compound	space group	case	theory	remark	elastic Debye temperature [K]
rhombohedral Sr4SnTe5	R-3m, no. 166	-	DFT-PBEsol	-	207.3
orthorhombic Sc3Bi2Se	Immm, no. 71	-	DFT-PBEsol	-	263.3
tetragonal Mg2PAt	I-42d, no. 122	-	DFT-PBEsol	-	171.4
trigonal SrCa2As2	P-3m1, no. 164	-	DFT (LDA)	-	269.5
tetragonal VPd	P4/mmm, no. 123	-	DFT-PBEsol	-	467.4
YLaCu	Cmcm	-	DFT-PBEsol	-	188.0
M'-LuTaO4	P2/c	-	DFT-r2SCAN	-	405.5
Mg2ZnBN3	P63/mmc	-	DFT-PBEsol	-	506.6
SnHfO3	R3m	-	PET-OMAD-S+D3(BJ) (machine-learned potential)	-	360.0
cubic Y3FeSb	Pm-3m, no. 221	-	DFT-r2SCAN	-	240.8
orthorhombic In3BAs3Sb	Pmm2, no. 25	-	PET-MAD-S 1.6 (machine-learned potential)	-	246.6
monoclinic RbNaZnO2	C2/m, no. 12	-	DFT-PBEsol	-	334.4
triclinic CaPtSe6	P-1, no. 2	-	DFT-PBEsol	-	180.9
RbYIn2I6	R3	-	DFT-PBEsol	-	66.31
orthorhombic BeHgMnTe3	Imm2, no. 44	-	DFT-PBEsol	not the ground state	177.6
RaCaSe2	R-3m	-	SOGGA	-	219.6
monoclinic Ti4NO	P2/m, no. 10	-	DFT-PBEsol	-	631.6
monoclinic In6P3SbAs2	Cm, no. 8	-	DFT-PBEsol	-	248.6
triclinic ordered RbIBr0.5Cl0.5	P-1, no. 2	(2,2) superlattice	DFT-PBEsol	-	101.5
orthorhombic ordered Cs0.75K0.25H	Cmmm, no. 65	-	PET-OMat-S (machine-learned potential)	-	165.2
RbNiSe2	I-4m2	-	DFT-PBEsol	-	237.3
tetragonal HfPbSi2O8	I-4m2, no. 119	-	DFT-PBEsol	-	512.2
YSc2In3N6	P3m1	-	DFT-PBEsol	-	569.7
tetragonal Mg2PbSe4	I-42m, no. 121	-	DFT-PBEsol	-	161.7